Computed values

PBEsol run on orthorhombic Hg₃S₂Se [Cmc2₁, No. 36] finished: lowest zone-center optical phonon frequency (negative if imaginary) = 22.55 cm-1, κl,avg (300 K) = 0.963 W/m·K, lattice thermal conductivity (κxx + κyy + κzz)/3 at 300 K with one isotope per element = 0.965 W/m·K
r²SCAN run on orthorhombic scandium digermanide [Cmcm, No. 63] finished: lowest zone-center optical phonon frequency (negative if imaginary) = 86.18 cm-1
PET-OMat-S (machine-learned potential) run on orthorhombic TiV₂Co₆Sn₃ [Immm, No. 71], 4 GPa finished: lowest zone-center optical phonon frequency (negative if imaginary) = 94.08 cm-1
r2SCAN+D3(BJ) run on triclinic selenium monosulfide [P1, No. 1] (remark: doubtful: it relaxed to a cell whose proportions differ from the given one's by over 8%) finished: lowest zone-center optical phonon frequency (negative if imaginary) = 64.93 cm-1
PBEsol run on orthorhombic SrLaAuS₃ [Cmcm, No. 63] finished: lowest zone-center optical phonon frequency (negative if imaginary) = 33.57 cm-1, ε∞ (isotropic average) = 7.365, mean long-wavelength refractive index = 2.714
SevenNet-l3i5 (machine-learned potential) run on cubic Nb₃WO₈ [Pm3̄m, No. 221] finished: lowest zone-center optical phonon frequency (negative if imaginary) = -198.7 cm-1
PET-MAD-S 1.6+D3(BJ) (machine-learned potential) run on monoclinic BiSAt [P2₁/m, No. 11], uniaxial strain ∥ [100]: +1.5% finished: lowest zone-center optical phonon frequency (negative if imaginary) = 37.05 cm-1
PET-OMat-S (machine-learned potential) run on tetragonal Rh₃Sb [I4/mmm, No. 139] finished: lowest zone-center optical phonon frequency (negative if imaginary) = 114.8 cm-1
PBEsol run on rhombohedral Ta₆CSb [R3̄, No. 148] finished: lowest zone-center optical phonon frequency (negative if imaginary) = 70.63 cm-1
r²SCAN run on monoclinic Sr₅CaAg₄Zn₂ [C2/m, No. 12], 8 GPa finished: lowest zone-center optical phonon frequency (negative if imaginary) = 29.45 cm-1
PET-OMat-S (machine-learned potential) run on monoclinic Zn₃Sn₂SiP₆ [C2, No. 5], keeping the Zn₃SiGe₂P₆ lattice finished: lowest zone-center optical phonon frequency (negative if imaginary) = 73.07 cm-1
PBEsol run on orthorhombic KVTe₃ [C222₁, No. 20] finished: lowest zone-center optical phonon frequency (negative if imaginary) = 28.03 cm-1
r²SCAN run on PdNiGe [P4/nmm] finished: lowest zone-center optical phonon frequency (negative if imaginary) = 99.83 cm-1
PET-MAD-S 1.6 (machine-learned potential) run on trigonal BaInAs [P3m1, No. 156] finished: lowest zone-center optical phonon frequency (negative if imaginary) = 90.86 cm-1
rVV10 run on trigonal SnPtS₂Te₂ [P3m1, No. 156], (0001) biaxial strain, ε∥ = +2%, ε⊥ = 0 (remark: doubtful: it relaxed to a cell whose proportions differ from the given one's by over 8%) finished: lowest zone-center optical phonon frequency (negative if imaginary) = 22.19 cm-1
PET-OMat-S (machine-learned potential) run on tetragonal CdCuGe₂P₄ [I4̄, No. 82] finished: lowest zone-center optical phonon frequency (negative if imaginary) = 77.25 cm-1